Simulation summary

hybrid DFT (HSE06) gives BaSrNBr (#166) a calculated energy band gap of 2.38 eV.